Computed values

the reaction CH3C(C)C(CH3)CHO* + O* → CH3C(C)C(CH3)CO* + OH* on Ru(10-15)
functional: harmonic transition-state theory on RPBE//rev-vdW-DF2
log10 of the forward rate constant in s⁻¹ (200 °C, per site at unit coverages): -8.2
log10 of the forward rate constant in s⁻¹ (300 °C, per site at unit coverages): -4.4
log10 of the forward rate constant in s⁻¹ (400 °C, per site at unit coverages): -1.8
log10 of the backward rate constant in s⁻¹ (300 °C, per site at unit coverages): -4.7